Calculated properties

At the r2SCAN meta-GGA level, Y₂Cu₃Ga₆ in No. 189 shows an interband ε2 (0.5 eV) of 79, an interband ε2 (0.75 eV) of 59, an interband ε2 (1 eV) of 37, an interband ε2 (1.25 eV) of 20, an interband ε2 (1.5 eV) of 19 and an interband ε2 (2 eV) of 19. According to r2SCAN+rVV10, ScCl₃ (scandium chloride) in No. 148 has an elastic constant (C15) of 1.0 GPa. At the r2SCAN+rVV10 level, CsRbAl₂Br₈ in No. 148 shows a band centre from the valence band top (filled shells, Br 4p) of -1.10 eV. At the HSE06 hybrid DFT level, Li4MnV3O8 in C2/m shows a calculated band gap of 2.20 eV. According to r2SCAN+rVV10, Tl3SbBr6 in P21/c has an electrons per atom (filled shells, Tl 6s) of 1.9, a band centre from the valence band top (filled shells, Tl 6s) of -4.20 eV, an electrons per atom (filled shells, Tl 6p) of 0.8, an electrons per atom (filled shells, Sb 5s) of 2.0, a band centre from the valence band top (filled shells, Sb 5s) of -8.07 eV and an electrons per atom (filled shells, Sb 5p) of 2.1. According to r2SCAN+rVV10, K₂MgTe₂ in No. 72 has an energy above hull of 0.0 meV/atom, a cohesive energy of 2.97 eV/atom, a density of 3.22 g/cm³ and a formation energy with spin-orbit coupling of -1.225 eV/atom. According to r2SCAN meta-GGA, Sr₃Cu₂IrO₉ in No. 164 has an elastic constant (C11) of 258 GPa, an elastic constant (C12) of 104 GPa, an elastic constant (C13) of 94.8 GPa, an elastic constant (C33) of 251 GPa, an elastic constant (C44) of 66.6 GPa and an elastic constant (C14) of 10.8 GPa. According to r2SCAN meta-GGA, CeNbGe₃ in No. 194 has a field gradient Vzz (Nb) of -5.67 ×10²¹ V/m², a field gradient's asymmetry (Nb) of 0.00, a quadrupole coupling size (Nb) of 43.9 MHz, a highest NQR line (Nb) of 7.31 MHz, a field gradient Vzz (Ge) of 4.04 ×10²¹ V/m² and a field gradient's asymmetry (Ge) of 0.25. According to r2SCAN meta-GGA, LaNb₂Al₄ in No. 139 has a nearest neighbours (Al–Al) of 2.71 Å, a nearest neighbours (Nb–Nb) of 2.73 Å and a nearest neighbours (La–Al) of 3.07 Å. At the r2SCAN+rVV10 level, Rb4PaNp3S8 in R-3m shows a nearest neighbours (Pa–S) of 2.78 Å, a nearest neighbours (Np–S) of 2.82 Å and a nearest neighbours (Rb–S) of 3.30 Å. According to r2SCAN+rVV10, YbTe (ytterbium telluride) in No. 225 has a permittivity at 633 nm (ε1) of 5.1 and a permittivity at 633 nm (ε2) of 3.0. According to r2SCAN+rVV10, RbBa₂BiO in No. 123 has a nearest neighbours (Ba–O) of 2.71 Å, a nearest neighbours (Rb–O) of 2.72 Å and a nearest neighbours (Rb–Bi) of 3.84 Å. According to r2SCAN meta-GGA, Pd14InGa in P4/mmm has a mean interband ε2 from 800 to 2500 nm of 49. At the r2SCAN meta-GGA level, CaZr₂F₁₀ in No. 15 shows a calculated least direct gap slope with log volume of -0.44 eV and a hydrostatic bulk modulus of 47.3 GPa. At the r2SCAN+SOC level, V₆Ga₅ in No. 194 shows a magnetic anisotropy constant of 0.16 MJ/m³ and a magnetic anisotropy energy of 0.051 meV per magnetic atom. At the r2SCAN meta-GGA level, TlV₃O₆(SeO₃)₂ in No. 173 shows a field gradient Vzz (Tl) of 4.32 ×10²¹ V/m², a field gradient's asymmetry (Tl) of 0.00, a field gradient Vzz (V) of -5.70 ×10²¹ V/m², a field gradient's asymmetry (V) of 0.67, a quadrupole coupling size (V) of 7.17 MHz and a highest NQR line (V) of 1.46 MHz.